Simulation summary

HSE06 run on Ruddlesden-Popper Sr2SnO4 (I4/mmm) finished: unit-cell edge length a = 4.060 Å, c = 12.61 Å, ρ_calc = 5.719 g/cm^3, mean nearest-neighbour distance = 2.144 Å, d_min(Sr–first shell) = 2.404 Å, d_max from Sr to its first coordination shell = 2.404 Å; vs measured: a = 4.037, c = 12.53 Å (K2MgF4 type)